Relaxed structures from a DFT study of these cases:
- H2 adsorbed on methylated amorphous SiO2 (a model of SiOCH), with 2.8 Si-CH3 and 1.4 OH per nm², carrying the product of O-H* + Mo(C6H6)2 → O-Mo(C6H6)(C6H6·H)*
- the reaction Mo(C6H6)(C6H6·H)* + H2 → Mo(C6H6·H)(H2)* + C6H6 (with the co-reactant's H-H bond parted) on methylated amorphous SiO2 (a model of SiOCH), with 2.8 Si-CH3 and 1.4 OH per nm², carrying the product of O-H* + Mo(C6H6)2 → O-Mo(C6H6)(C6H6·H)*
- the reaction Mo(C6H6)(C6H6·H)* + H2 → MoH(C6H6)* + C6H6·H2 on methylated amorphous SiO2 (a model of SiOCH), with 2.8 Si-CH3 and 1.4 OH per nm², carrying the product of O-H* + Mo(C6H6)2 → O-Mo(C6H6)(C6H6·H)*

They can include metastable forms and reference structures, such as a clean host or a free molecule. Learned potentials proposed many of the starting structures, and made any amorphous part.

A slab (C16H32MoO56Si29), relaxed in r2SCAN+rVV10 with the first 34 atoms held:
134
Lattice="12.0481 0 0 -0.1842 12.0409 0 0 0 30" pbc="T T F"
H 6.495 8.504 6
H 1.397 2.37 6.221
H 5.891 4.253 6.189
H 11.44 11.547 6.236
O 0.269 11.59 6.618
O 0.771 2.226 6.933
O 8.161 3.645 7.092
H 10.634 4.226 7.212
Si 6.606 3.958 7.436
Si 6.571 8.685 7.449
Si 0.771 0.764 7.654
O 7.192 10.182 7.744
H 2.94 4.14 7.884
Si 9.444 3.98 8.027
O 5.941 2.668 8.148
O 7.549 7.546 8.092
O 5.076 8.57 8.086
O 2.237 0.405 8.21
O 6.488 5.182 8.481
O 9.145 0.083 8.704
O 11.695 0.874 8.784
O 9.067 5.368 8.81
O 3.884 10.753 8.875
O 9.703 2.679 8.951
Si 7.654 6.183 8.968
Si 7.948 10.878 9
Si 3.326 0.06 9.346
Si 10.2 1.178 9.301
Si 4.285 9.267 9.312
O 8.806 9.659 9.647
O 2.968 8.441 9.835
O 6.863 11.426 10.101
O 5.329 9.28 10.562
O 2.308 11.819 10.685
Si 3.012 4.295 9.332
O 2.998 5.891 9.464
O 4.472 1.166 9.665
Si 5.369 2.518 9.671
O 4.383 3.748 9.989
O 1.805 3.594 10.161
O 7.307 6.465 10.515
Si 2.846 7.021 10.576
O 6.542 2.643 10.805
O 10.324 1.086 10.906
Si 9.197 9.492 11.218
O 1.407 6.791 11.295
O 10.666 10.051 11.504
O 11.73 3.244 11.551
O 4.138 7.022 11.572
Si 1.297 3.309 11.675
O 9.023 7.973 11.719
Si 7.084 11.472 11.714
O 9.049 3.146 11.898
Si 7.682 7.092 11.947
Si 4.974 8.388 11.909
O 7.922 0.852 12.046
Si 10.474 2.311 11.958
Si 7.578 2.417 12.039
Si 2.003 0.293 12.127
O 8.156 10.346 12.1
O 1.979 1.927 12.228
O 0.316 11.84 12.34
O 6.411 7.956 12.514
O 1.68 4.572 12.655
O 5.848 11.281 12.741
Si 1.155 6.12 12.757
Si 11.419 10.631 12.813
O 3.983 9.226 12.869
O 8.007 5.962 13.027
O 2.746 11.595 13.237
O 0.269 9.368 13.292
O 10.788 1.812 13.445
O 11.695 6.128 13.366
O 7.046 2.762 13.534
O 1.924 7.174 13.745
H 9.226 3.884 13.757
Si 3.361 10.263 13.942
O 10.418 11.257 13.927
Si 1.129 8.487 14.34
Si 5.954 11.255 14.405
Si 10.347 0.727 14.589
O 9.177 4.293 14.632
Si 8.498 5.777 14.569
H 7.05 9.118 14.588
H 8.26 10.386 14.743
O 8.746 0.996 14.757
O 6.205 0.729 14.944
Si 7.375 1.856 14.893
Si 11.286 6.498 14.936
O 2.268 9.497 14.881
O 4.521 10.712 14.948
O 9.697 6.831 14.952
C 7.246 10.102 15.015
H 2.235 0.395 15.192
H 6.228 5.46 15.423
O 0.058 7.865 15.386
H 1.08 2.527 15.621
C 7.093 6.055 15.719
H 6.805 7.108 15.686
H 11.354 4.207 15.844
O 11.096 0.933 15.944
H 0.839 5.077 16.096
C 11.798 5.169 16.099
H 7.172 10.025 16.102
C 2.07 0.718 16.206
H 10.632 9.866 16.169
C 1.478 1.975 16.464
C 7.267 2.755 16.492
H 6.366 3.366 16.555
H 8.139 3.374 16.685
H 7.35 5.811 16.75
H 8.948 11.571 16.776
H 11.493 5.435 17.114
C 10.659 10.348 17.138
H 2.787 11.004 17.119
H 7.197 1.99 17.269
C 2.279 11.942 17.299
Mo 0.254 0.319 17.539
C 9.449 11.097 17.619
H 0.432 9.369 17.691
C 1.133 2.398 17.762
H 0.619 3.332 17.932
C 11.711 10.075 17.982
H 8.705 10.421 18.078
C 10.122 0.116 18.561
C 2.307 0.409 18.611
H 9.531 1.014 18.698
C 1.537 1.573 18.858
C 11.864 10.823 19.19
H 2.412 11.829 19.449
C 10.95 11.88 19.47
H 1.338 1.89 19.873
H 0.6 10.575 19.889
H 11.31 0.474 20.33

A slab (C10H28MoO56Si29), relaxed in r2SCAN+rVV10 with the first 34 atoms held:
124
Lattice="12.0481 0 0 -0.1842 12.0409 0 0 0 30" pbc="T T F"
H 6.495 8.504 6
H 1.397 2.37 6.221
H 5.891 4.253 6.189
H 11.44 11.547 6.236
O 0.269 11.59 6.618
O 0.771 2.226 6.933
O 8.161 3.645 7.092
H 10.634 4.226 7.212
Si 6.606 3.958 7.436
Si 6.571 8.685 7.449
Si 0.771 0.764 7.654
O 7.192 10.182 7.744
H 2.94 4.14 7.884
Si 9.444 3.98 8.027
O 5.941 2.668 8.148
O 7.549 7.546 8.092
O 5.076 8.57 8.086
O 2.237 0.405 8.21
O 6.488 5.182 8.481
O 9.145 0.083 8.704
O 11.695 0.874 8.784
O 9.067 5.368 8.81
O 3.884 10.753 8.875
O 9.703 2.679 8.951
Si 7.654 6.183 8.968
Si 7.948 10.878 9
Si 3.326 0.06 9.346
Si 10.2 1.178 9.301
Si 4.285 9.267 9.312
O 8.806 9.659 9.647
O 2.968 8.441 9.835
O 6.863 11.426 10.101
O 5.329 9.28 10.562
O 2.308 11.819 10.685
Si 3.016 4.298 9.33
O 3.011 5.892 9.467
O 4.473 1.164 9.662
Si 5.365 2.515 9.668
O 4.385 3.746 9.99
O 1.805 3.594 10.149
O 7.309 6.461 10.518
Si 2.848 7.023 10.579
O 6.539 2.628 10.802
O 10.326 1.092 10.905
Si 9.207 9.48 11.21
O 1.403 6.79 11.284
O 11.729 3.266 11.537
O 10.69 10.018 11.47
O 4.134 7.031 11.582
Si 1.301 3.313 11.666
O 9.021 7.968 11.719
Si 7.096 11.467 11.714
Si 10.469 2.341 11.926
O 9.039 3.159 11.872
Si 4.968 8.4 11.917
Si 7.576 2.415 12.032
Si 7.676 7.093 11.952
Si 2.007 0.289 12.136
O 7.932 0.85 12.064
O 8.181 10.352 12.093
O 1.963 1.924 12.214
O 0.318 11.823 12.343
O 6.409 7.964 12.516
O 1.69 4.575 12.64
Si 1.155 6.12 12.748
O 5.867 11.263 12.742
Si 11.422 10.605 12.785
O 3.979 9.248 12.866
O 8.009 5.97 13.04
O 0.237 9.353 13.326
O 2.741 11.61 13.261
O 10.766 1.838 13.422
O 11.695 6.112 13.356
O 7.055 2.769 13.527
O 1.92 7.175 13.733
H 9.205 3.887 13.752
O 10.35 11.259 13.829
Si 3.354 10.274 13.961
Si 1.125 8.477 14.361
Si 5.961 11.25 14.407
Si 10.296 0.706 14.475
O 9.151 4.275 14.636
Si 8.5 5.775 14.581
H 7.091 9.131 14.685
O 8.757 1.036 14.823
H 8.286 10.417 14.765
O 6.21 0.733 14.921
Si 7.354 1.878 14.898
Si 11.309 6.45 14.939
O 2.274 9.48 14.88
O 4.536 10.704 14.95
O 9.72 6.795 14.974
C 7.276 10.141 15.055
H 6.224 5.491 15.435
O 0.076 7.813 15.404
H 11.429 4.125 15.742
C 7.099 6.071 15.731
H 6.825 7.128 15.697
O 11.169 0.822 15.833
H 0.88 5.018 16.06
C 11.837 5.086 16.054
H 7.207 10.122 16.146
H 0.019 10.496 16.169
C 7.203 2.781 16.487
H 6.29 3.375 16.525
H 8.056 3.419 16.697
H 7.35 5.826 16.763
H 10.347 9.012 17.013
H 11.516 5.284 17.079
Mo 11.528 11.687 17.206
H 7.129 2.021 17.27
H 1.125 11.964 17.334
H 0.634 8.936 17.807
C 10.639 9.712 17.787
C -0.056 9.645 18.243
H 8.666 10.442 18.2
C 9.614 10.302 18.722
C 10.256 11.648 18.978
H 9.822 0.488 19.135
C 0.422 10.636 19.107
H 1.463 10.659 19.396
C 11.609 11.712 19.44
H 9.409 9.703 19.623
H 0.133 0.525 19.98

A slab (C16H34MoO56Si29), relaxed in r2SCAN+rVV10 with the first 34 atoms held:
136
Lattice="12.0481 0 0 -0.1842 12.0409 0 0 0 30" pbc="T T F"
H 6.495 8.504 6
H 1.397 2.37 6.221
H 5.891 4.253 6.189
H 11.44 11.547 6.236
O 0.269 11.59 6.618
O 0.771 2.226 6.933
O 8.161 3.645 7.092
H 10.634 4.226 7.212
Si 6.606 3.958 7.436
Si 6.571 8.685 7.449
Si 0.771 0.764 7.654
O 7.192 10.182 7.744
H 2.94 4.14 7.884
Si 9.444 3.98 8.027
O 5.941 2.668 8.148
O 7.549 7.546 8.092
O 5.076 8.57 8.086
O 2.237 0.405 8.21
O 6.488 5.182 8.481
O 9.145 0.083 8.704
O 11.695 0.874 8.784
O 9.067 5.368 8.81
O 3.884 10.753 8.875
O 9.703 2.679 8.951
Si 7.654 6.183 8.968
Si 7.948 10.878 9
Si 3.326 0.06 9.346
Si 10.2 1.178 9.301
Si 4.285 9.267 9.312
O 8.806 9.659 9.647
O 2.968 8.441 9.835
O 6.863 11.426 10.101
O 5.329 9.28 10.562
O 2.308 11.819 10.685
Si 3.018 4.299 9.331
O 3.011 5.894 9.47
O 4.471 1.165 9.662
Si 5.369 2.514 9.673
O 4.387 3.747 9.989
O 1.805 3.602 10.153
O 7.305 6.459 10.517
Si 2.846 7.024 10.581
O 6.526 2.618 10.827
O 10.324 1.088 10.901
Si 9.2 9.478 11.212
O 1.403 6.795 11.291
O 11.72 3.268 11.524
O 10.679 10.022 11.474
O 4.129 7.034 11.587
Si 1.289 3.32 11.664
O 9.019 7.963 11.718
Si 7.095 11.468 11.715
Si 10.459 2.34 11.919
O 9.032 3.163 11.852
Si 4.97 8.399 11.916
Si 7.583 2.406 12.047
Si 7.676 7.086 11.951
Si 1.995 0.301 12.126
O 7.944 0.842 12.066
O 8.166 10.34 12.096
O 1.96 1.935 12.215
O 0.308 11.838 12.319
O 6.407 7.956 12.515
O 1.673 4.578 12.648
O 5.862 11.28 12.747
Si 1.15 6.128 12.755
Si 11.423 10.616 12.778
O 3.983 9.254 12.868
O 8.005 5.962 13.039
O 0.277 9.37 13.283
O 2.726 11.625 13.262
O 10.747 1.836 13.404
O 11.692 6.141 13.365
O 7.102 2.739 13.561
O 1.925 7.179 13.743
H 9.235 3.882 13.777
Si 3.355 10.287 13.946
O 10.386 11.248 13.86
Si 1.13 8.491 14.341
Si 5.971 11.241 14.412
Si 10.381 0.714 14.52
O 9.183 4.294 14.649
Si 8.503 5.779 14.581
H 7.081 9.099 14.564
H 8.267 10.38 14.771
O 8.827 1.015 14.885
Si 7.424 1.85 14.935
Si 11.295 6.499 14.943
O 2.267 9.506 14.879
O 4.519 10.739 14.948
O 6.271 0.707 14.962
O 9.706 6.825 14.963
C 7.253 10.076 15.017
H 6.231 5.47 15.437
O 0.058 7.875 15.386
O 11.385 0.882 15.736
C 7.098 6.062 15.73
H 6.815 7.116 15.694
H 2.612 0.636 15.766
H 11.489 4.176 15.75
H 0.887 5.148 16.118
C 11.842 5.154 16.077
H 7.165 9.973 16.102
H 9.996 10.758 16.446
C 7.253 2.772 16.512
H 6.342 3.37 16.534
H 1.798 2.787 16.635
H 8.107 3.411 16.722
C 2.244 0.701 16.784
H 7.355 5.822 16.762
H 11.476 5.336 17.09
H 2.219 10.585 17.154
C 1.79 1.911 17.271
H 7.175 2.024 17.305
H 8.025 11.631 17.401
Mo 0.033 0.312 17.506
C 10.103 11.083 17.48
C 1.884 11.533 17.55
H 11.694 9.634 17.763
C 8.808 11.524 18.156
C 11.083 10.39 18.255
C 1.106 1.948 18.524
H 9.101 0.467 18.62
H 8.004 9.606 18.773
H 11.242 0.714 18.889
H 0.692 2.873 18.897
C 1.574 11.665 18.944
C 8.385 10.528 19.238
C 1.279 0.827 19.427
H 1.612 10.796 19.586
C 10.794 10.133 19.67
H 7.556 10.936 19.822
C 9.54 10.18 20.135
H 11.605 9.842 20.332
H 0.933 0.905 20.449
H 9.335 9.931 21.172

A slab (C16H32MoO56Si29), relaxed in r2SCAN+rVV10 with the first 34 atoms held:
134
Lattice="12.0481 0 0 -0.1842 12.0409 0 0 0 30" pbc="T T F"
H 6.495 8.504 6
H 1.397 2.37 6.221
H 5.891 4.253 6.189
H 11.44 11.547 6.236
O 0.269 11.59 6.618
O 0.771 2.226 6.933
O 8.161 3.645 7.092
H 10.634 4.226 7.212
Si 6.606 3.958 7.436
Si 6.571 8.685 7.449
Si 0.771 0.764 7.654
O 7.192 10.182 7.744
H 2.94 4.14 7.884
Si 9.444 3.98 8.027
O 5.941 2.668 8.148
O 7.549 7.546 8.092
O 5.076 8.57 8.086
O 2.237 0.405 8.21
O 6.488 5.182 8.481
O 9.145 0.083 8.704
O 11.695 0.874 8.784
O 9.067 5.368 8.81
O 3.884 10.753 8.875
O 9.703 2.679 8.951
Si 7.654 6.183 8.968
Si 7.948 10.878 9
Si 3.326 0.06 9.346
Si 10.2 1.178 9.301
Si 4.285 9.267 9.312
O 8.806 9.659 9.647
O 2.968 8.441 9.835
O 6.863 11.426 10.101
O 5.329 9.28 10.562
O 2.308 11.819 10.685
Si 3.013 4.295 9.332
O 3 5.891 9.463
O 4.473 1.166 9.665
Si 5.369 2.517 9.671
O 4.384 3.748 9.989
O 1.805 3.595 10.161
O 7.306 6.465 10.514
Si 2.846 7.021 10.576
O 6.542 2.641 10.806
O 10.324 1.085 10.906
Si 9.197 9.491 11.218
O 1.407 6.79 11.293
O 10.666 10.049 11.502
O 11.73 3.243 11.551
O 4.137 7.022 11.573
Si 1.297 3.309 11.675
O 9.022 7.972 11.719
Si 7.084 11.471 11.714
O 9.05 3.145 11.898
Si 7.681 7.092 11.947
Si 4.974 8.388 11.909
O 7.923 0.851 12.048
Si 10.474 2.31 11.958
Si 7.579 2.416 12.04
Si 2.002 0.293 12.127
O 8.156 10.346 12.1
O 1.979 1.927 12.229
O 0.314 11.841 12.338
O 6.41 7.956 12.514
O 1.68 4.572 12.655
O 5.848 11.281 12.741
Si 1.154 6.12 12.755
Si 11.419 10.63 12.81
O 3.983 9.226 12.869
O 8.005 5.96 13.027
O 2.744 11.595 13.238
O 0.272 9.368 13.289
O 10.788 1.811 13.445
O 11.694 6.128 13.364
O 7.049 2.761 13.535
O 1.924 7.174 13.744
H 9.227 3.884 13.757
Si 3.359 10.263 13.943
O 10.417 11.256 13.924
Si 1.13 8.487 14.338
Si 5.954 11.255 14.405
Si 10.349 0.725 14.589
O 9.178 4.294 14.632
Si 8.497 5.778 14.568
H 7.049 9.117 14.594
H 8.259 10.385 14.743
O 8.749 0.996 14.762
O 6.207 0.729 14.944
Si 7.377 1.855 14.895
Si 11.284 6.498 14.933
O 9.696 6.832 14.948
O 2.268 9.496 14.882
O 4.52 10.713 14.947
C 7.246 10.103 15.017
H 2.277 0.438 15.19
H 6.229 5.457 15.424
O 0.058 7.865 15.383
H 1.074 2.545 15.612
C 7.093 6.054 15.719
H 6.803 7.106 15.685
H 11.351 4.21 15.846
O 11.104 0.925 15.942
H 0.836 5.079 16.098
C 11.795 5.172 16.099
H 7.173 10.03 16.105
C 2.092 0.755 16.203
H 10.657 9.856 16.152
C 1.477 1.999 16.457
C 7.267 2.755 16.492
H 6.363 3.362 16.556
H 8.136 3.377 16.686
H 7.351 5.812 16.75
H 8.973 11.55 16.783
H 11.489 5.441 17.114
C 10.692 10.333 17.124
H 2.829 11.053 17.122
H 7.201 1.99 17.271
C 2.305 11.982 17.299
Mo 0.276 0.326 17.53
H 0.484 9.375 17.645
C 9.483 11.073 17.62
C 1.116 2.415 17.755
H 0.582 3.338 17.922
C 11.758 10.069 17.951
H 8.746 10.389 18.078
C 10.157 0.088 18.565
C 2.326 0.452 18.61
H 9.557 0.978 18.717
C 1.536 1.602 18.854
C -0.131 10.81 19.164
H 2.441 11.879 19.451
C 10.994 11.853 19.464
H 1.332 1.917 19.868
H 0.662 10.562 19.852
H 11.354 0.438 20.33

A slab (C10H26MoO56Si29), relaxed in r2SCAN+rVV10 with the first 34 atoms held:
122
Lattice="12.0481 0 0 -0.1842 12.0409 0 0 0 30" pbc="T T F"
H 6.495 8.504 6
H 1.397 2.37 6.221
H 5.891 4.253 6.189
H 11.44 11.547 6.236
O 0.269 11.59 6.618
O 0.771 2.226 6.933
O 8.161 3.645 7.092
H 10.634 4.226 7.212
Si 6.606 3.958 7.436
Si 6.571 8.685 7.449
Si 0.771 0.764 7.654
O 7.192 10.182 7.744
H 2.94 4.14 7.884
Si 9.444 3.98 8.027
O 5.941 2.668 8.148
O 7.549 7.546 8.092
O 5.076 8.57 8.086
O 2.237 0.405 8.21
O 6.488 5.182 8.481
O 9.145 0.083 8.704
O 11.695 0.874 8.784
O 9.067 5.368 8.81
O 3.884 10.753 8.875
O 9.703 2.679 8.951
Si 7.654 6.183 8.968
Si 7.948 10.878 9
Si 3.326 0.06 9.346
Si 10.2 1.178 9.301
Si 4.285 9.267 9.312
O 8.806 9.659 9.647
O 2.968 8.441 9.835
O 6.863 11.426 10.101
O 5.329 9.28 10.562
O 2.308 11.819 10.685
Si 3.018 4.3 9.332
O 3.011 5.894 9.472
O 4.471 1.165 9.662
Si 5.369 2.514 9.673
O 4.388 3.747 9.989
O 1.808 3.603 10.16
O 7.303 6.464 10.515
Si 2.848 7.025 10.584
O 6.529 2.618 10.825
O 10.325 1.086 10.902
Si 9.204 9.476 11.21
O 1.409 6.794 11.298
O 11.726 3.263 11.535
O 10.686 10.018 11.465
O 4.134 7.034 11.586
Si 1.296 3.322 11.672
O 9.019 7.962 11.718
Si 7.097 11.465 11.715
Si 10.463 2.338 11.918
O 9.037 3.16 11.851
Si 4.971 8.401 11.918
Si 7.584 2.408 12.045
Si 7.673 7.087 11.952
Si 1.999 0.3 12.127
O 7.941 0.842 12.071
O 8.178 10.346 12.094
O 1.968 1.935 12.223
O 0.306 11.846 12.322
O 6.41 7.965 12.517
O 1.675 4.579 12.657
O 5.866 11.264 12.743
Si 1.149 6.13 12.763
Si 11.432 10.609 12.768
O 3.978 9.252 12.867
O 7.993 5.954 13.031
O 0.297 9.374 13.267
O 2.728 11.622 13.26
O 10.746 1.826 13.407
O 11.687 6.143 13.359
O 7.108 2.75 13.558
H 9.241 3.891 13.769
O 1.922 7.178 13.754
O 10.383 11.236 13.848
Si 3.353 10.283 13.95
Si 1.129 8.496 14.346
Si 5.973 11.243 14.409
Si 10.346 0.691 14.491
O 9.186 4.296 14.643
Si 8.493 5.777 14.574
H 7.056 9.099 14.696
H 8.273 10.367 14.728
O 6.255 0.72 14.931
O 8.816 1.009 14.89
Si 7.411 1.857 14.933
Si 11.277 6.514 14.933
O 9.686 6.837 14.939
O 2.267 9.508 14.884
O 4.524 10.735 14.944
C 7.266 10.11 15.047
H 3.226 1.075 15.377
H 6.231 5.429 15.437
O 0.034 7.893 15.37
O 11.349 0.819 15.742
C 7.087 6.042 15.724
H 6.779 7.089 15.682
H 11.522 4.194 15.758
H 2.488 3.386 15.91
C 11.82 5.19 16.085
H 7.232 10.111 16.14
H 0.861 5.22 16.168
C 2.91 1.304 16.389
C 7.242 2.762 16.516
C 2.398 2.603 16.649
H 6.31 3.326 16.558
H 8.078 3.425 16.72
H 7.348 5.814 16.758
Mo 0.707 1.233 16.933
H 2.713 11.25 16.982
H 11.412 5.355 17.085
C 2.633 0.219 17.261
H 7.2 2.005 17.302
C 1.842 2.871 17.938
H 1.476 3.858 18.179
H 11.738 1.506 18.268
C 2.076 0.497 18.547
C 1.813 1.838 18.904
H 1.711 11.736 19.246
H 1.311 2.03 19.844

A slab (C10H26MoO56Si29), relaxed in r2SCAN+rVV10 with the first 34 atoms held:
122
Lattice="12.0481 0 0 -0.1842 12.0409 0 0 0 30" pbc="T T F"
H 6.495 8.504 6
H 1.397 2.37 6.221
H 5.891 4.253 6.189
H 11.44 11.547 6.236
O 0.269 11.59 6.618
O 0.771 2.226 6.933
O 8.161 3.645 7.092
H 10.634 4.226 7.212
Si 6.606 3.958 7.436
Si 6.571 8.685 7.449
Si 0.771 0.764 7.654
O 7.192 10.182 7.744
H 2.94 4.14 7.884
Si 9.444 3.98 8.027
O 5.941 2.668 8.148
O 7.549 7.546 8.092
O 5.076 8.57 8.086
O 2.237 0.405 8.21
O 6.488 5.182 8.481
O 9.145 0.083 8.704
O 11.695 0.874 8.784
O 9.067 5.368 8.81
O 3.884 10.753 8.875
O 9.703 2.679 8.951
Si 7.654 6.183 8.968
Si 7.948 10.878 9
Si 3.326 0.06 9.346
Si 10.2 1.178 9.301
Si 4.285 9.267 9.312
O 8.806 9.659 9.647
O 2.968 8.441 9.835
O 6.863 11.426 10.101
O 5.329 9.28 10.562
O 2.308 11.819 10.685
Si 3.011 4.3 9.331
O 3.009 5.895 9.464
O 4.474 1.163 9.661
Si 5.364 2.516 9.669
O 4.379 3.745 9.989
O 1.797 3.61 10.159
O 7.307 6.465 10.515
Si 2.851 7.023 10.579
O 6.534 2.632 10.809
O 10.321 1.086 10.904
Si 9.206 9.483 11.213
O 1.411 6.793 11.295
O 10.682 10.032 11.482
O 11.73 3.251 11.554
O 4.141 7.025 11.576
Si 1.301 3.315 11.676
O 9.023 7.969 11.72
Si 7.092 11.466 11.713
Si 10.464 2.329 11.932
O 9.039 3.156 11.868
Si 7.679 7.09 11.95
Si 4.974 8.394 11.915
Si 7.576 2.416 12.035
Si 2.009 0.298 12.134
O 7.924 0.849 12.065
O 8.179 10.354 12.096
O 1.987 1.933 12.209
O 0.314 11.845 12.321
O 6.414 7.962 12.517
O 1.679 4.577 12.656
O 5.862 11.255 12.74
Si 1.151 6.125 12.757
Si 11.439 10.619 12.783
O 3.982 9.23 12.873
O 8.003 5.955 13.027
O 2.758 11.603 13.236
O 11.685 6.139 13.35
O 0.289 9.371 13.278
O 10.739 1.819 13.427
O 7.069 2.764 13.538
H 9.232 3.881 13.767
O 1.919 7.171 13.753
Si 3.354 10.27 13.948
O 10.4 11.243 13.88
Si 1.128 8.489 14.347
Si 5.962 11.243 14.403
Si 10.302 0.694 14.502
O 9.169 4.283 14.643
Si 8.492 5.77 14.571
H 7.05 9.115 14.726
H 8.273 10.377 14.715
O 8.75 0.994 14.831
O 6.2 0.73 14.912
Si 7.363 1.861 14.903
Si 11.283 6.503 14.925
O 9.691 6.82 14.948
O 2.272 9.493 14.884
O 4.528 10.708 14.946
H 1.386 0.869 15.021
C 7.27 10.132 15.053
H 6.222 5.443 15.418
O 0.039 7.876 15.374
H 3.657 1.158 15.525
H 11.507 4.178 15.731
C 7.081 6.044 15.715
H 6.785 7.095 15.676
O 11.145 0.857 15.871
H 2.68 3.391 16.03
H 0.872 5.175 16.123
C 11.829 5.165 16.062
H 7.248 10.155 16.145
C 3.1 1.297 16.441
C 7.21 2.76 16.494
H 6.286 3.337 16.539
Mo 0.809 1.131 16.605
C 2.505 2.558 16.695
H 8.053 3.413 16.697
H 7.334 5.809 16.749
H 2.89 11.212 16.885
H 11.441 5.338 17.069
C 2.726 0.149 17.179
H 7.156 1.999 17.277
C 1.677 2.714 17.85
H 1.235 3.673 18.077
C 1.892 0.303 18.329
C 1.496 1.609 18.725
H 1.432 11.481 18.918
H 0.766 1.704 19.523
